{"formula": "monoclinic Na3TlY2O6", "sg": "C2/m", "xc": "r²SCAN", "VB1–VB2 splitting [eV]": 0.03}
{"formula": "Na2ZnCl4", "sg": "Pnma", "xc": "r²SCAN", "VB1–VB2 splitting [eV]": 0.00}
{"formula": "rhombohedral CsTl2InF6", "sg": "R-3m", "xc": "r²SCAN", "VB1–VB2 splitting [eV]": 0.00}
{"formula": "orthorhombic CaYCuSeS2", "sg": "Cmcm", "xc": "r²SCAN", "VB1–VB2 splitting [eV]": 0.00}
{"formula": "tetragonal ordered Sr0.5Ca0.5CrO4", "sg": "I-4m2", "xc": "r²SCAN", "VB1–VB2 splitting [eV]": 0.01}
{"formula": "KBaBi", "sg": "P63/mmc", "xc": "r2SCAN+rVV10", "VB1–VB2 splitting [eV]": 1.28}
{"formula": "Cs2Li2SiS4", "sg": "P-1", "xc": "r2SCAN+rVV10", "VB1–VB2 splitting [eV]": 0.04}
{"formula": "triclinic C10H7NO2", "sg": "P-1", "xc": "r2SCAN+rVV10", "VB1–VB2 splitting [eV]": 0.14}
{"formula": "KPbB5O9", "sg": "P21/c", "xc": "r²SCAN", "VB1–VB2 splitting [eV]": 0.00}
{"formula": "monoclinic C11H15NO4", "sg": "P2_1", "xc": "r2SCAN+rVV10", "VB1–VB2 splitting [eV]": 0.00}
{"formula": "triclinic C15H13FN2O3", "sg": "P-1", "xc": "r2SCAN+rVV10", "VB1–VB2 splitting [eV]": 0.06}
{"formula": "cubic potassium cadmium fluoride", "sg": "Pm-3m", "xc": "r²SCAN", "VB1–VB2 splitting [eV]": 0.00}